HSE predicts that monoclinic ordered BeHg0.5Zn0.5TeSe [#8] (remark: doubtful: it includes the strain energy of another functional's geometry) has a formation energy referenced to the P3m1 phases of Be2HgZnTe4 and Be2HgZnSe4 of 22.48 meV/atom.